Crystal; Space group; Functional; Result; observed
InGaSe2; R3m; PBE+D3(BJ); "lattice constant a 3.897 Å; cell length c 24.37 Å; theoretical density 5.324 g cm⁻³; average distance from each atom to its closest neighbor 2.570 Å; mean layer spacing 8.124 Å"; -
TiO2; Pnma; PBE; "lattice constant a 5.981 Å; cell length b 3.773 Å; cell length c 9.065 Å"; -
AlAg; P3m1, No. 156; PBEsol; "lattice constant a 2.895 Å; cell length c 18.01 Å"; -
BN; F-43m, No. 216; PBE; "lattice constant a 3.623 Å; theoretical density 3.466 g cm⁻³; average distance from each atom to its closest neighbor 1.569 Å; average bond length from N to its 4 closest atoms 1.569 Å"; a = 3.615 Å (zinc blende, high-pressure form), density = 3.45 g/cm³ (cubic (borazon), single crystal)